Computed values

compound	space group	theory	formation energy per atom [eV/atom]
La2Ni4AsPN2	#38	r²SCAN	-0.9
CoPdZn10	#12	PET-OMat-S (machine-learned potential)	-0.1